First-principles data

With harmonic transition-state theory on r²SCAN+rVV10//rev-vdW-DF2, we obtain for the cleavage of HCOOH* into CHOH* and O* on the (0001) face of ruthenium predosed with 1.9 chd per square nanometre (1.59 nm² cell, chd: 1,3-cyclohexadiene) (remark: the same calculation in rev-vdW-DF2 missed its lab check on clean surfaces' barriers) a 200 °C forward rate constant, log10(k/s⁻¹) of 6.1, a 300 °C forward rate constant, log10(k/s⁻¹) of 7.2 and a 400 °C forward rate constant, log10(k/s⁻¹) of 8.0.
With harmonic transition-state theory on optB88-vdW//rev-vdW-DF2, we obtain for the reaction Rh(EtCp)(chd)* + H* → Rh(chd)* + EtCpH* on Rh(111) precovered with 10.2 H per nm² (1.57 nm² cell, EtCpH: 1-ethylcyclopentadiene, chd: 1,3-cyclohexadiene) (remark: the same calculation in rev-vdW-DF2 missed its lab check on clean surfaces' barriers; the path may rise further; only an estimate, as no saddle converged; may be too fast, as any rise to the separated fragments isn't counted) a log10 of the forward rate coefficient in s⁻¹ per surface site at 200 °C, for unit coverages of the reactants of 2.3, a log10 of the forward rate coefficient in s⁻¹ per surface site at 300 °C, for unit coverages of the reactants of 4.1 and a log10 of the forward rate coefficient in s⁻¹ per surface site at 400 °C, for unit coverages of the reactants of 5.4.
With harmonic transition-state theory on rev-vdW-DF2, we obtain for the formation of SiH* and hfac* from SiHOC(CF3)(CHC(CF3)(O))* on the (100) facet of Ir (hfac: hexafluoroacetylacetonate) (remark: this method missed its lab check on barriers) a 200 °C forward rate constant, log10(k/s⁻¹) of 8.7, a 300 °C forward rate constant, log10(k/s⁻¹) of 9.4, a 400 °C forward rate constant, log10(k/s⁻¹) of 9.9 and a log10 of the backward rate constant in site⁻¹ s⁻¹ at 300 °C and unit coverages of 3.2.
Calculations on the reaction MoCp2Cl2* → MoCp2Cl* + Cl* on Mo(110) precovered with 11.4 O per nm² (surface cell area 1.75 nm²) with harmonic transition-state theory on RPBE//rev-vdW-DF2 (remark: the layer has a lower arrangement that the search missed; the barrier may be far too high, as the path may not begin at the reactant's lowest pose; the layer rearranges into a higher form than its reference, and a lower one may exist; no saddle was found on the path; may be too fast, as any rise to the separated fragments isn't counted) yield a 200 °C forward rate constant, log10(k/s⁻¹) of 8.2, a 300 °C forward rate constant, log10(k/s⁻¹) of 9.3 and a 400 °C forward rate constant, log10(k/s⁻¹) of 10.0.